{"compound": "Ba2Au3ZnSn4", "space_group": "P-4m2", "method": "r2SCAN", "number of 5s electrons per tin atom in filled states": 1.7, "occupied Sn 5s band center relative to the Fermi level [eV]": -7.26, "number of 5p electrons per tin atom in filled states": 3.3, "occupied Sn 5p band center relative to the Fermi level [eV]": -2.72}
{"compound": "TlAgInCl6", "space_group": "C2", "method": "r2SCAN+rVV10", "number of 6s electrons per thallium atom in filled states": 1.9, "occupied Tl 6s band centre relative to the VBM [eV]": -2.96, "number of 6p electrons per thallium atom in filled states": 0.7, "number of 4d electrons per silver atom in filled states": 9.5, "occupied Ag 4d band centre relative to the VBM [eV]": -3.15, "number of 5s electrons per indium atom in filled states": 0.8}
{"compound": "C10H7F3O3", "space_group": "P-1", "method": "r2SCAN+rVV10", "number of 2p electrons per carbon atom in filled states": 2.5, "occupied C 2p band centre relative to the VBM [eV]": -5.12, "number of 1s electrons per hydrogen atom in filled states": 0.6, "occupied H 1s band centre relative to the VBM [eV]": -5.59, "number of 2p electrons per oxygen atom in filled states": 4.6, "occupied O 2p band centre relative to the VBM [eV]": -4.11}
{"compound": "Ba2CuIn3", "space_group": "Cm", "method": "r2SCAN", "number of 5p electrons per barium atom in filled states": 5.9, "occupied Ba 5p band center relative to the Fermi level [eV]": -13.97, "number of 3d electrons per copper atom in filled states": 9.8, "occupied Cu 3d band center relative to the Fermi level [eV]": -2.59, "number of 5s electrons per indium atom in filled states": 1.4, "occupied In 5s band center relative to the Fermi level [eV]": -5.28}
{"compound": "Y3Ru2Al9", "space_group": "Immm", "method": "r2SCAN", "number of 4d electrons per yttrium atom in filled states": 2.2, "occupied Y 4d band center relative to the Fermi level [eV]": -2.18, "number of 4d electrons per ruthenium atom in filled states": 7.6, "occupied Ru 4d band center relative to the Fermi level [eV]": -2.25, "number of 3p electrons per aluminum atom in filled states": 2.2, "occupied Al 3p band center relative to the Fermi level [eV]": -3.07}
{"compound": "Y2Ir4AlGe3", "space_group": "P-4m2", "method": "r2SCAN", "number of 4s electrons per germanium atom in filled states": 1.3, "occupied Ge 4s band center relative to the Fermi level [eV]": -9.83, "number of 4p electrons per germanium atom in filled states": 2.9, "occupied Ge 4p band center relative to the Fermi level [eV]": -4.29}
{"compound": "Ca2Rh4PdAs3", "space_group": "P-4m2", "method": "r2SCAN", "number of 4d electrons per rhodium atom in filled states": 8.4, "occupied Rh 4d band center relative to the Fermi level [eV]": -2.84, "number of 4d electrons per palladium atom in filled states": 9.3, "occupied Pd 4d band center relative to the Fermi level [eV]": -3.16, "number of 4s electrons per arsenic atom in filled states": 1.6, "occupied As 4s band center relative to the Fermi level [eV]": -12.15}
{"compound": "AuGaSn", "space_group": "P-1", "method": "r2SCAN", "number of 5d electrons per gold atom in filled states": 9.5, "occupied Au 5d band center relative to the Fermi level [eV]": -5.42, "number of 4s electrons per gallium atom in filled states": 1.3, "occupied Ga 4s band center relative to the Fermi level [eV]": -6.36, "number of 4p electrons per gallium atom in filled states": 2.1, "occupied Ga 4p band center relative to the Fermi level [eV]": -3.90}
{"compound": "AgAsSe2", "space_group": "P3m1", "method": "r2SCAN+rVV10", "number of 4d electrons per silver atom in filled states": 9.8, "occupied Ag 4d band centre relative to the VBM [eV]": -3.78, "number of 4s electrons per arsenic atom in filled states": 1.8, "occupied As 4s band centre relative to the VBM [eV]": -11.24, "number of 4p electrons per arsenic atom in filled states": 2.9, "number of 4p electrons per selenium atom in filled states": 4.5}
{"compound": "Sc3RhInGa2Ge2", "space_group": "Amm2", "method": "r2SCAN", "number of 4s electrons per germanium atom in filled states": 1.3, "occupied Ge 4s band center relative to the Fermi level [eV]": -9.45, "number of 4p electrons per germanium atom in filled states": 3.2, "occupied Ge 4p band center relative to the Fermi level [eV]": -3.52}
{"compound": "Nb2Co2Pt", "space_group": "P4/mbm", "method": "r2SCAN", "number of 4d electrons per niobium atom in filled states": 4.3, "occupied Nb 4d band center relative to the Fermi level [eV]": -2.99, "number of 3d electrons per cobalt atom in filled states": 7.8, "occupied Co 3d band center relative to the Fermi level [eV]": -2.28, "number of 5d electrons per platinum atom in filled states": 8.8, "occupied Pt 5d band center relative to the Fermi level [eV]": -3.93}
{"compound": "AgPd2Te6", "space_group": "C2/m", "method": "r2SCAN+rVV10", "number of 5p electrons per tellurium atom in filled states": 4.2, "occupied Te 5p band center relative to the Fermi level [eV]": -3.18}